According to r2SCAN meta-GGA, CaAg6Sn6 (Immm) has an unscreened plasma frequency of 4.83 eV, a square root of the mean-square Fermi velocity of 7.74 ×10⁵ m/s, a ρλ of 17.5 ×10⁻¹⁶ Ω m², a minimum plasma energy ħω_p of 4.03 eV, a maximum Drude plasma frequency of 5.29 eV and a resistivity–mean free path product along the best axis of 14.7 ×10⁻¹⁶ Ω m².

At the r2SCAN meta-GGA level, La2GdMg3Ir2Pd (Amm2) shows a N(EF) with SOC of 0.58 per eV per atom.

According to r2SCAN meta-GGA, Ni2IrGe (P4/mmm) has a volume per atom of 12.3 Å3/atom.

According to r2SCAN meta-GGA, Ti4GeSb7 (Pm) has a per-atom electron population of the occupied Sb(5s) states of 1.7, an occupied Sb 5s band center relative to the Fermi level of -9.61 eV, a per-atom electron population of the occupied Sb(5p) states of 3.4 and an occupied Sb 5p band center relative to the Fermi level of -3.43 eV.

According to r2SCAN+rVV10, Cs3AuO (P63/mmc) has an average Bader volume of Cs of 37.0 Å³, an average Bader volume of Au of 50.0 Å³ and an average Bader volume of O of 16.9 Å³.

According to r2SCAN+rVV10, KGa2UCl8 (P2/m) has a Nv at room temperature of 2.8e+20 cm^-3 and an energy separation to the next valence band of the same spin of 0.00 eV.

According to r2SCAN meta-GGA, CuNpSe2 (P21/c) has a second-order elastic constant C46 of -3.5 GPa.

According to r2SCAN+rVV10, KCuOsBr6 (P312) has a shortest Os–Br bond length of 2.49 Å, a shortest Cu–Br bond length of 2.59 Å and a shortest K–Br bond length of 3.21 Å.

At the HSE06 hybrid DFT level, PbFeO4 (P2/c) shows a computed smallest valence-to-conduction band separation at the same k-point of 1.33 eV and a computed band-gap energy (incl. SOC) of 1.34 eV.

At the r2SCAN meta-GGA level, Sc5SeS4 (Immm) shows a second-order elastic constant C44 of 35.9 GPa, a second-order elastic constant C55 of 105 GPa and a second-order elastic constant C66 of 36.0 GPa.

At the r2SCAN meta-GGA level, Pd9AuAl2 (P4/mmm) shows an absorptive part ε2 of the interband dielectric function averaged from 800 to 2500 nm of 53.

According to HSE06 hybrid DFT, KTcH2F8 (P-1) has a computed band gap Eg of 2.37 eV.